Calculated properties

At the HSE06@PBE level, a sheet of ordered BiSbS1.5Te1.5 shows a calculated maximum bandgap in the neighbourhood of the Fermi energy of 1.407 eV and a calculated gap between the highest occupied and lowest unoccupied levels of 1.407 eV.
According to LDA, In2Al5AsSb6 [#1] has a calculated maximum bandgap in the neighbourhood of the Fermi energy of 0.573 eV and a calculated gap between the highest occupied and lowest unoccupied levels of 0.573 eV.
According to PBE, Hf substituting for Nb in NbVO5 [P1] (1 in 4) has a calculated maximum bandgap in the neighbourhood of the Fermi energy of 1.582 eV and a calculated gap between the highest occupied and lowest unoccupied levels of 0.000 eV.
According to r2SCAN, Sb substituting for Mg (site 2 of 2) in MgZnO2 [C2/m] (1 in 6) has a calculated maximum bandgap in the neighbourhood of the Fermi energy of 1.614 eV and a calculated gap between the highest occupied and lowest unoccupied levels of 0.000 eV. When Mg0.5Zn0.5O (alloy) is measured, the band gap is 4.5 eV (film, metastable solid solution).
At the HSEsol level, a sheet of Bi2Te3 shows a calculated maximum bandgap in the neighbourhood of the Fermi energy of 1.320 eV and a calculated gap between the highest occupied and lowest unoccupied levels of 1.320 eV.
At the r2SCAN level, an Al_P^× center (site 1 of 3) in InGa3Al2P6 [#115] (24-atom cell) (remark: doubtful: the moment doesn't fit the electron count, so bands are partly filled on this k-mesh) shows a calculated maximum bandgap in the neighbourhood of the Fermi energy of 0.294 eV and a calculated gap between the highest occupied and lowest unoccupied levels of 0.000 eV.
At the PBEsol level, a Se_F center (next to 3 F, 1 Lu, 3 O and 3 Y) in LuYO2F2 [#160] (1 in 8) shows a calculated maximum bandgap in the neighbourhood of the Fermi energy of 4.183 eV and a calculated gap between the highest occupied and lowest unoccupied levels of 0.000 eV.
According to PBE0, an In_Sn center in TiSnS4 [#156] (1 in 4) has a calculated maximum bandgap in the neighbourhood of the Fermi energy of 0.806 eV and a calculated gap between the highest occupied and lowest unoccupied levels of 0.000 eV.
At the HSE06@PBE level, a V_O^× center (site 1 of 4) in Bi2ZrWO8 [#5] (24-atom cell) (remark: doubtful) shows a calculated maximum bandgap in the neighbourhood of the Fermi energy of 1.624 eV.
According to HSE06@PBE, a neutral N interstitial in AlBN2 [Pm] (32-atom cell) has a calculated maximum bandgap in the neighbourhood of the Fermi energy of 1.589 eV, a calculated gap between the highest occupied and lowest unoccupied levels of 1.406 eV, a total magnetic moment per cell of 1 Bohr magnetons and a largest local spin magnetic moment μ_spin of 0.183 Bohr magnetons.
According to PBE, a Hf_Ti^× center (site 2 of 2) in ordered Hf0.25Zr0.25Ti0.5O2 [#6] (24-atom cell) has a calculated maximum bandgap in the neighbourhood of the Fermi energy of 3.015 eV and a calculated gap between the highest occupied and lowest unoccupied levels of 3.015 eV.
According to PBE0@PBE, Ge3Si3N8 [Cc] has a calculated maximum bandgap in the neighbourhood of the Fermi energy of 5.442 eV and a calculated gap between the highest occupied and lowest unoccupied levels of 5.442 eV.
According to PBEsol, a Se_As^× center in a sheet of diarsenic triselenide (As2Se3) (30-atom cell) has a calculated maximum bandgap in the neighbourhood of the Fermi energy of 0.772 eV and a calculated gap between the highest occupied and lowest unoccupied levels of 0.374 eV.
At the HSE06 level, ordered Sn0.1Si0.4Ge0.5 [#44] shows a calculated maximum bandgap in the neighbourhood of the Fermi energy of 0.686 eV and a calculated gap between the highest occupied and lowest unoccupied levels of 0.686 eV.
At the HSE06@PBE level, ordered WSe1.75Te0.25 [#156] shows a calculated maximum bandgap in the neighbourhood of the Fermi energy of 1.113 eV and a calculated gap between the highest occupied and lowest unoccupied levels of 1.113 eV.
According to PBEsol, ordered Hf0.25Ti0.75O2 [#21] has a calculated maximum bandgap in the neighbourhood of the Fermi energy of 2.266 eV and a calculated gap between the highest occupied and lowest unoccupied levels of 2.266 eV.